First-principles data

KNaO (No. 65) | PBEsol+D3(BJ) (remark: doubtful: it includes the strain energy of another functional's geometry) | energy of mixing from K2O and Na2O in the P42/mnm structure: 11.66 meV/atom
K5Na3O4 (No. 44) | HSE06 | energy of mixing from K2O and Na2O in the P42/mnm structure: 20.43 meV/atom